Calculated properties

Task: estimate the r2SCAN result for a La<sub>5</sub>Sn<sub>2</sub>O<sub>12</sub>(11-2) slab in C2/m, #12 (O termination above O).
Answer: electron work function 5.60 eV